HSE06 gives AgCd2AlSe4 (I-42m) a calculated Eg^dir of 1.85 eV and a calculated SOC-corrected band gap of 1.79 eV. r²SCAN predicts that the Hf-Pd compound Hf3Pd5 (#123) has a modulus of rigidity (G) of 56.2 GPa, an elastic modulus (E) of 152 GPa, a Poisson's ratio (μ) of 0.35, a ρ_calc of 12.9 g/cm³, a B of 171 GPa and an elastic anisotropy index Aᵁ of 1.1. r2SCAN+rVV10 predicts that C26H24N2NiO2S4 (#2) has an elastic constant C44 of 3.6 GPa, an elastic constant C55 of 12.4 GPa, an elastic constant C66 of 4.7 GPa, an elastic constant C14 of 0.8 GPa, an elastic constant C15 of -3.2 GPa and an elastic constant C16 of 1.9 GPa. r²SCAN predicts that KPd2F5 (Pnma) has a mean Bader basin volume V_Bader of K of 20.2 Å³, a mean Bader basin volume V_Bader of Pd of 15.6 Å³ and a mean Bader basin volume V_Bader of F of 14.0 Å³.